Crystal, Symmetry, System, Method, Result
triclinic InPS2Se2, "P1, #1", -, HSE06+D3, volume 25 Å^3/atom
hexagonal C2WZr(10-13) surface, "P63/mmc, #194", -, r²SCAN, γ_surf 2.7 J/m2
tetragonal Ba3CCsF4N5, "P-421m, #113", -, HSE06, computed Eg 4.1 eV
tetragonal BiCdClO2, "P4mm, #99", -, r²SCAN+D4, computed Eg 2.1 eV
Cr3Si-type PtV3, -, -, r²SCAN, shear modulus 113 GPa; Young's modulus E 288 GPa
triclinic FeO4V, "P-1, #2", element: Li, r²SCAN+U, computed electronic band gap with the voids filled by Li atoms 1.81 eV
rhombohedral Ag2Hg2SbZr15(11-26) surface, "R-3c, #167", -, r²SCAN+rVV10, γ_surf 2.0 J/m2
rhombohedral As4InTh5, "R-3m, #166", -, r²SCAN, shear modulus 40 GPa; Young's modulus E 104 GPa